{"formula": "gaseous Sr(OMe)2", "xc": "PBE0-D3(BJ)", "r(Sr-O) between the central atom and the ligand [Å]": 2.150, "IAO net atomic charge on the central strontium atom [e]": 1.92, "Bader partial charge on the Sr centre [e]": 1.64}
{"formula": "gaseous Sr(O2CH)", "case": "name: (formato)strontium", "xc": "ωB97X-D3(BJ)", "central atom–ligand distance d(Sr–O) [Å]": 2.434, "O–Sr–O interatomic angle [degrees]": 54}